| Crystal | Symmetry | Case | Functional | Remark | Result |
|---|---|---|---|---|---|
| amorphous multicomponent oxide with In, Ga and Zn cations in a mole ratio of 1:2:1 | - | O atom (bonded to 2 Ga and 1 Zn at 1.84 to 1.94 Å), pristine, quenched model 5 | LAK on r2SCAN geometries | such values missed their lab check; a learned potential made the glass | C_Q (e²qQ/h) of ¹⁷O 5.69 MHz |
| α-Al₂O₃ | - | point defect Irᵢ, charge +3, atom: Ir with 6 O at 1.98 to 2.08 Å and 2 Al at 2.26 to 2.56 Å, part of the defect | HSE06 ΔSCF on r2SCAN geometries | such values missed their lab check, which had only other elements; metastable, as the same atoms form a lower defect; the frozen core may make Ir's shifts too large | Ir 4f BE shift referenced to the iridium-on-aluminum defect with charge 0 1.91 eV |
| amorphous multicomponent oxide with In, Ga and Zn cations in a mole ratio of 1:3:2 | - | O atom (bonded to 1 In, 2 Ga and 1 Zn; 2.69 Å from the defect) at an O vacancy holding one H (charge +1; as H on metal; the missing O was bonded to 1 Ga and 3 Zn; nearest metals Zn at 1.9 Å, Zn at 1.9 Å, Ga at 2.4 Å, Zn at 3.0 Å and Ga at 3.4 Å) | HSE06 on r2SCAN geometries | such values missed their lab check; a learned potential made the glass; the sign means little, as η is near 1 | C_Q (e²qQ/h) of ¹⁷O 3.01 MHz |
| monoclinic HfO₂ | - | Zr_Hf–La_Hf center, charge +1, spin 1, about C1 symmetry, nucleus: Hf with 7 O at 2.00 to 2.30 Å, 3.98 Å from the atom with the most spin | r2SCAN on HSE06 geometries | the isotropic part lacks core polarization | isotropic component of the ¹⁷⁷Hf hyperfine tensor -9.80 MHz; ¹⁷⁷Hf anisotropic hyperfine parameter b (A∥ = a + 2b) 0.61 MHz |
| Mo-site-doped 2H-MoTe₂ (P63/mmc) with an atomic ratio Ta/(Mo + Ta) of 4.17% (5.4×10²⁰ cm⁻³) | - | layered crystal in bulk form, neutral dopant superlattice, r2SCAN+rVV10 cell parameters of the undoped host, SOC excluded | TASK on r2SCAN+rVV10 geometries | not checked against measurements; the sampled k-points may miss some valleys | EV − EF (undoped host with the same number of holes in jellium) 0.131 eV |
| Ga₂O₃ (amorphous) | - | O atom (bonded to 3 Ga at 1.81 to 1.95 Å), pristine, quenched model 5 | r2SCAN with semicore states | such values missed their lab check; a learned potential made the glass | C_Q (e²qQ/h) of ¹⁷O 4.00 MHz |
| substitutional Al on Ta sites at the (101̄1) twin boundary of WC-type TaN | - | lowest-energy site, one solute atom per 0.90 nm² | r²SCAN | - | nearest N neighbour distance from the Al solute 1.97 Å; nearest Ta neighbour distance from the Al solute 2.68 Å; net Bader charge of the Al solute 2.32 e; aluminum solute atomic volume from Voronoi analysis 11.3 Å^3 |
| amorphous Ta2O5 with 4.7 OH per nm² | - | reaction O-AlMe2* + H2O → O-AlMe(OH)* + CH4 (co-reactant's ligand exchange; following O-H* + AlMe3 → O-AlMe2* + CH4; the grafted Al is bonded to one O and one OH of the surface), 1.27 nm² cell | transition-state theory on HSE06-D3(BJ)//r2SCAN+rVV10 | r2SCAN+rVV10 missed its lab check on barriers; a lower path may exist; one patch of a glass that a learned potential made | base-10 logarithm of the forward reaction rate (s⁻¹ per vacant site) for the gaseous reactant at 1 Torr and 100 °C -2.3; base-10 logarithm of the forward reaction rate (s⁻¹ per vacant site) for the gaseous reactant at 1 Torr and 200 °C -1.6; base-10 logarithm of the forward reaction rate (s⁻¹ per vacant site) for the gaseous reactant at 1 Torr and 300 °C -1.2; base-10 logarithm of the forward reaction rate (s⁻¹ per vacant site) for the gaseous reactant at 1 Torr and 400 °C -0.8; log_10 k(100 °C) for barrier crossing by the adsorbed reactant (k in s⁻¹) -1.4; log_10 k(200 °C) for barrier crossing by the adsorbed reactant (k in s⁻¹) 1.4 |
| amorphous In-Ga-Zn oxide (In:Ga:Zn = 2:1:3) | - | H atom (neighbours In at 1.89 Å (which has 5 O), In at 2.08 Å (4 O); nearest O at 2.67 and 2.73 Å) at an O vacancy holding one H (charge +1; as H on metal; the missing O was bonded to 3 In; nearest metals In at 2.1 Å, In at 2.2 Å, In at 2.6 Å, Ga at 2.7 Å and Ga at 3.2 Å) | LAK on r2SCAN geometries | such values missed their lab check, which had only other elements; a learned potential made the glass | quadrupolar coupling C_Q(²H) 0.049 MHz; asymmetry parameter η of the electric field gradient tensor 0.23 |
| TiSi | Pnma | Mg migration by the vacancy mechanism, on Si's site, paired with a vacancy of Si, axes b < c < a, rich limits set by the pure elements or spontaneous vacancies, ignoring other compounds | r²SCAN | this method missed its lab check; an upper bound; diffusion in real samples may be far faster | diffusion activation energy at the equilibrium vacancy concentration under Ti-rich conditions 4.11 eV; diffusion activation energy at the equilibrium vacancy concentration under Si-rich conditions 5.72 eV |
| C diffusion along the Σ7 (21-30)[0001] symmetric tilt grain boundary in hcp Ru | - | - | r²SCAN | this method missed its lab check | diffusion barrier of interstitial C along [0001] 0.72 eV; diffusion barrier of interstitial C along [45̄10] 1.79 eV |
| ZrN | Fm3̄m | vacancy-mediated Cd diffusion, substituting for N, as a complex with a vacant N site | optB86b-vdW on r2SCAN geometries | the same calculation in r2SCAN missed its lab check | Ea for diffusion at constant cv 3.29 eV |